Computed values

With r²SCAN, we obtain for Ca4Bi2Se (Fd-3m, no. 227) a ΔE_f of -1.21 eV atom⁻¹. Calculations on the (12-32) surface of K3Na9BiNb3O16 (R3m) with r²SCAN (remark: may be polar) yield a γ_surf of 0.59 J/m². Calculations on PbThO4 (P2_1/c, no. 14) with r2SCAN+rVV10 yield a bulk modulus B of 151 GPa. Calculations on W3Sb (P4/nmm) with r²SCAN yield a Wulff-averaged surface energy of 0.30 J/m², a dominant facet family's share of the equilibrium crystal shape (ECS) area of 88 %, an ECS flatness of 15.33, a Wulff shape elongation of 1 and a sphericity Ψ of the equilibrium particle shape of 0.35. Calculations on Pd2Cd3 (Immm, no. 71) with r2SCAN+rVV10 yield a theoretical density of 10.53 g cm⁻³, an energy above the convex hull of competing phases of 16 meV/atom, a cohesive energy of 2.95 eV atom⁻¹ and a density of states at the Fermi energy of 0.30 per eV per atom. With r²SCAN, we obtain for KAgF2 (R-3m, no. 166) a ΔE_f of -2.02 eV atom⁻¹. With r2SCAN+rVV10, we obtain for ordered In0.5Al1.5Te3 (P1, no. 1) a ΔE_f of -0.50 eV atom⁻¹. Calculations on Ba3Fe2TeO9 (P6_3/mmc, no. 194) with GGA-PBEsol yield a theoretical density of 6.62 g cm⁻³ and an energy above the convex hull of competing phases of 72 meV/atom. With r²SCAN, we obtain for BaPaW2N6 (P4/mmm) an average volume per atom of 15.3 Å³ per atom. With r2SCAN+rVV10, we obtain for the (001) facet of PtRhSbTe3 (P2_1, no. 4) an E_vac − E_F of 4.72 eV. With r2SCAN+rVV10, we obtain for Ba3Au3C16 (Pmm2, no. 25) a modulus of elasticity in shear of 64 GPa and a Young's modulus of 158 GPa. Calculations on Li6Ca2Ir6As7 (P-6, no. 174) with r2SCAN+rVV10 yield a ΔE_f of -0.62 eV atom⁻¹. With r²SCAN, we obtain for Sc4SiS2 (Cmcm) an average volume per atom of 19.3 Å³ per atom. With r²SCAN, we obtain for Pt2Hf7N6 (R-3m, no. 166) a net magnetization of 0.00 μB/atom. With phonons at Γ and the response to a field (r2SCAN+rVV10), we obtain for ZnSc2Se4 spinel (temperature: 300, carriers: electrons, doping: 19) a static dielectric constant ε_s (AMSET input) of 16.3 and an effective polar phonon energy of 33 meV. With r2SCAN+rVV10, we obtain for BiZn8InSn2O8 (Cm) (no spin) a calculated bandgap energy of 0.00 eV. Calculations on FeSn3 (Cmce, no. 64) with r²SCAN yield a minimum anti-site pair energy of 1.71 eV. Calculations on Lu6Y6Ni2CuGa3Ge6 (P2_1/m, no. 11) with r²SCAN yield a bulk modulus B of 82 GPa. With r2SCAN+rVV10, we obtain for the (001) facet of ordered GeSe0.75S0.25 (P-1, no. 2) a valence band maximum below the vacuum level of 5.03 eV. Calculations on Cu9Al (Pbcm) with r²SCAN yield a theoretical density of 8.43 g cm⁻³, an energy above the convex hull of competing phases of 64 meV/atom, a cohesive energy of 3.88 eV atom⁻¹ and a density of states at the Fermi energy of 0.29 per eV per atom. Calculations on Ti3VO6 (Pc, no. 7) with r²SCAN (remark: the magnetic order is undecided) yield a net magnetization of 0.10 μB/atom. With r²SCAN, we obtain for orthorhombic Ag2SO4 (Fddd) a modulus of elasticity in shear of 11 GPa and a Young's modulus of 31 GPa. Calculations on Hf2B2O7 (P2_1/m, no. 11) with HSE06, of the electrons alone, at long wavelengths yield a refractive index anisotropy (Δn) of 0.069 and a n of 1.920. Calculations on Ba2Sr3Rh9P7 (P-6) with r²SCAN yield an average volume per atom of 19.7 Å³ per atom.